DFT results

r2SCAN+rVV10 predicts that niobium nitride (NbN) (space group P6₃mc) has a density of states within about 0.2 eV of the Fermi level of 0.255 states/eV per atom and a mean Fermi velocity of 3.198 10⁵ m/s. DFT-PBEsol gives FeNiP (space group Pm) (-2% biaxial strain in the (010) plane) (remark: doubtful) a density of states within about 0.2 eV of the Fermi level of 0.433 states/eV per atom and a spin polarisation near the Fermi level of -56.46 %. PBE+D3(BJ) gives ScB3N4 (space group P-6m2) a density of states within about 0.2 eV of the Fermi level of 0.129 states/eV per atom. DFT-PBEsol predicts that TiHfC (space group R3m) (+1.5% biaxial strain in the (10-10) plane, other dimensions held) has a density of states within about 0.2 eV of the Fermi level of 0.607 states/eV per atom, a mean Fermi velocity of 3.128 10⁵ m/s, an energy relative to the unstrained cell of 5.895 meV/atom and a mean in-plane stress, positive in tension of 4.779 GPa. DFT-r2SCAN predicts that AgLi₂SbO₄ (space group P6̄m2) has a density of states within about 0.2 eV of the Fermi level of 0.230 states/eV per atom. LAK gives PdPtTe₂Se₂ (space group Pm) a density of states within about 0.2 eV of the Fermi level of 0.367 states/eV per atom. DFT (LDA) predicts that MgSnSeTe (space group P-6m2) has a density of states within about 0.2 eV of the Fermi level of 0.538 states/eV per atom. DFT-PBE predicts that Sb2B3N5 (space group R3m) (+2% uniaxial strain along [0001]) has a density of states within about 0.2 eV of the Fermi level of 0.302 states/eV per atom. DFT-PBEsol gives L12 SnPt₃ (space group Pm3̄m) a density of states within about 0.2 eV of the Fermi level of 0.296 states/eV per atom, a mean Fermi velocity of 3.160 10⁵ m/s, a shear modulus (Hill average) of 69.36 GPa, a Young's modulus (Hill average) of 189.2 GPa, an elastic constant C11 of 307.1 GPa and an elastic constant C12 of 193.5 GPa. WC gives Sc3PbC (space group Pm-3m) a density of states within about 0.2 eV of the Fermi level of 0.524 states/eV per atom. revTPSS predicts that NiCoW₂ (space group Pmmm) has a density of states within about 0.2 eV of the Fermi level of 0.703 states/eV per atom and a mean Fermi velocity of 3.771 10⁵ m/s. vdW-DF-cx gives Ag2Cu3InSn2 (space group Pm) (-2% biaxial strain in the (100) plane) a density of states within about 0.2 eV of the Fermi level of 0.350 states/eV per atom. DFT-r2SCAN predicts that Ti4C3N (space group R-3m) (-2.25% biaxial strain in the (0001) plane) has a density of states within about 0.2 eV of the Fermi level of 0.209 states/eV per atom. DFT-PBE predicts that Ni₃Pd₂RuFe₂ (space group Pmm2) (-0.75% biaxial strain in the (010) plane) has a density of states within about 0.2 eV of the Fermi level of 1.077 states/eV per atom, a spin polarisation near the Fermi level of -9.62 %, a largest spin moment on one atom of 3.032 μB, an energy relative to the unstrained cell of 1.319 meV/atom and a mean in-plane stress, positive in tension of -1.979 GPa. AM05 predicts that silver (Ag) has a density of states within about 0.2 eV of the Fermi level of 0.262 states/eV per atom, a mean Fermi velocity of 14.19 10⁵ m/s, a shear modulus (Hill average) of 35.19 GPa, a Young's modulus (Hill average) of 95.79 GPa, an elastic constant C11 of 139.4 GPa and an elastic constant C12 of 102.5 GPa. In the lab, Ag (Fm-3m) shows a shear modulus of 28.6 GPa, a Young's modulus of 82.7 GPa (293 K, isotropic aggregate), a C11 of 122 GPa (cubic, 298 K) and a C12 of 93.7 GPa (single crystal, 298 K). TPSS predicts that HfZr3C2N2 (space group Cm) (+1.5% biaxial strain in the (100) plane) has a density of states within about 0.2 eV of the Fermi level of 0.260 states/eV per atom.